First-principles data

Crystal	Space group	Functional	Result
Pa2GeS	P4/mmm	r²SCAN, at 300 K with vibrations	r2SCAN volume at 300 K including vibrational effects 23.18 Å^3/atom
CuLiTe	F-43m	HSEsol	calculated band gap E$_g$ 2.16 eV